Simulation summary

Task: estimate the r2SCAN+rVV10 result for MeCHO adsorbed on bare Mo(110) (undissociated, 0.89 molecules/nm²).
Answer: shortest bond from adsorbate C to surface Mo 2.32 Å, shortest bond from adsorbate O to surface Mo 2.08 Å, shortest bond from adsorbate H to surface Mo 1.98 Å, largest change in C-O bond length on adsorption 0.229 Å, largest change in C-H bond length on adsorption 0.047 Å and largest change in C-C bond length on adsorption 0.023 Å